## BaCuSb2 (P4/nmm, #129)
r2SCAN+rVV10 results
mean Bader basin volume (Ba): 27.6 Å³
mean Bader basin volume (Cu): 15.7 Å³
mean Bader basin volume (Sb): 35.4 Å³

## TaNi5Zn2 (I4/mmm, #139)
DFT (r2SCAN) results
mean Bader basin volume (Ta): 12.4 Å³
mean Bader basin volume (Ni): 11.9 Å³
mean Bader basin volume (Zn): 11.3 Å³

## NdP5 (P21/m)
DFT (r2SCAN) results
mean Bader basin volume (Nd): 20.2 Å³
mean Bader basin volume (P): 21.9 Å³

## K2HfTeO6 (Fm-3m, #225)
DFT (r2SCAN) results
mean Bader basin volume (K): 15.6 Å³
mean Bader basin volume (Hf): 9.9 Å³
mean Bader basin volume (Te): 8.2 Å³
mean Bader basin volume (O): 13.2 Å³

## Mg5(BO3)3F (Pnma, #62)
DFT (r2SCAN) results
mean Bader basin volume (Mg): 4.7 Å³
mean Bader basin volume (B): 1.4 Å³
mean Bader basin volume (O): 14.3 Å³
mean Bader basin volume (F): 12.5 Å³

## Sr3Pd2Ag7 (R-3m, #166)
DFT (r2SCAN) results
mean Bader basin volume (Sr): 19.9 Å³
mean Bader basin volume (Pd): 21.3 Å³
mean Bader basin volume (Ag): 22.9 Å³

## BaCu3In2 (Cmcm, #63)
DFT (r2SCAN) results
mean Bader basin volume (Ba): 27.8 Å³
mean Bader basin volume (Cu): 19.0 Å³
mean Bader basin volume (In): 22.6 Å³

## CaLa5Te6 (C2/m, #12)
r2SCAN+rVV10 results
mean Bader basin volume (Ca): 14.7 Å³
mean Bader basin volume (La): 24.9 Å³
mean Bader basin volume (Te): 43.6 Å³

## Y4NSe2S (P2/m, #10)
DFT (r2SCAN) results
mean Bader basin volume (Y): 15.3 Å³
mean Bader basin volume (N): 18.5 Å³
mean Bader basin volume (Se): 30.6 Å³
mean Bader basin volume (S): 25.9 Å³

## KCu3Te2 (C2/m, #12)
DFT (r2SCAN) results
mean Bader basin volume (K): 22.2 Å³
mean Bader basin volume (Cu): 14.4 Å³
mean Bader basin volume (Te): 37.9 Å³

## Y4MgRu2Ag (R-3m, #166)
DFT (r2SCAN) results
mean Bader basin volume (Y): 16.5 Å³
mean Bader basin volume (Mg): 10.0 Å³
mean Bader basin volume (Ru): 36.5 Å³
mean Bader basin volume (Ag): 25.9 Å³

## CaIrB (Cmce, #64)
DFT (r2SCAN) results
mean Bader basin volume (Ca): 14.1 Å³
mean Bader basin volume (Ir): 28.3 Å³
mean Bader basin volume (B): 11.5 Å³

## Hf6RhBi2 (P-62m, #189)
DFT (r2SCAN) results
mean Bader basin volume (Hf): 18.3 Å³
mean Bader basin volume (Rh): 25.1 Å³
mean Bader basin volume (Bi): 30.7 Å³

## Li3Mg(CO3)(PO4) (P21, #4)
DFT (r2SCAN) results
mean Bader basin volume (Li): 3.3 Å³
mean Bader basin volume (Mg): 4.7 Å³
mean Bader basin volume (C): 3.3 Å³
mean Bader basin volume (P): 2.7 Å³
mean Bader basin volume (O): 15.8 Å³

## LiScMgPt (F-43m, #216)
DFT (r2SCAN) results
mean Bader basin volume (Li): 3.6 Å³
mean Bader basin volume (Sc): 12.4 Å³
mean Bader basin volume (Mg): 6.8 Å³
mean Bader basin volume (Pt): 45.4 Å³

## Sr2CaPd6PtB2 (R-3m, #166)
DFT (r2SCAN) results
mean Bader basin volume (Sr): 18.1 Å³
mean Bader basin volume (Ca): 12.9 Å³
mean Bader basin volume (Pd): 19.4 Å³
mean Bader basin volume (Pt): 25.8 Å³
mean Bader basin volume (B): 7.4 Å³

## Hg5I2 (C2/m, #12)
r2SCAN+rVV10 results
mean Bader basin volume (Hg): 28.0 Å³
mean Bader basin volume (I): 39.3 Å³

## Pd9In2Bi (P4/mmm, #123)
DFT (r2SCAN) results
mean Bader basin volume (Pd): 16.5 Å³
mean Bader basin volume (In): 14.7 Å³
mean Bader basin volume (Bi): 18.3 Å³

## ZrGeTeSe3 (Cmc21)
r2SCAN+rVV10 results
mean Bader basin volume (Zr): 13.6 Å³
mean Bader basin volume (Ge): 17.8 Å³
mean Bader basin volume (Te): 34.5 Å³
mean Bader basin volume (Se): 29.0 Å³

## TaNb2W (P2/m, #10)
DFT (r2SCAN) results
mean Bader basin volume (Ta): 17.3 Å³
mean Bader basin volume (Nb): 16.0 Å³
mean Bader basin volume (W): 20.1 Å³

## Ba4PuRu3O12 (R-3m)
r2SCAN+U results
mean Bader basin volume (Ba): 22.9 Å³
mean Bader basin volume (Pu): 15.1 Å³
mean Bader basin volume (Ru): 10.3 Å³
mean Bader basin volume (O): 12.9 Å³

## TiPt5Zn4 (P4/mmm, #123)
DFT (r2SCAN) results
mean Bader basin volume (Ti): 9.4 Å³
mean Bader basin volume (Pt): 18.8 Å³
mean Bader basin volume (Zn): 10.2 Å³

## SrSb (P-62m, #189)
r2SCAN+rVV10 results
mean Bader basin volume (Sr): 22.1 Å³
mean Bader basin volume (Sb): 52.0 Å³

## Mg3Rh2PdIn3 (P-62m, #189)
DFT (r2SCAN) results
mean Bader basin volume (Mg): 6.0 Å³
mean Bader basin volume (Rh): 23.9 Å³
mean Bader basin volume (Pd): 28.3 Å³
mean Bader basin volume (In): 21.8 Å³